Calculated properties

## O vacancy with 2 N in place of 2 O beside it near the interface of Al2O3 on cation-terminated In0.5Ga0.5As(001), 0.1 Å into the In0.5Ga0.5As from interface 1, the upper cation-terminated (001) face of In0.5Ga0.5As against Al2O3
TASK results
remark: one site in one model; the same calculation in HSE06 missed its lab check
(0/-1) charge transition level above the VBM of In0.5Ga0.5As: 0.37 eV